First-principles data

Crystal  Space group  System  Method  Density of states within about 0.2 eV of the Fermi energy [states/eV per atom]  Spin polarization P close to the Fermi level [%]  max. atomic spin moment ms [μB]
VSnS4  P2/m  sheet, 2 layers  vdW-DF-cx  0.384  56.98  0.748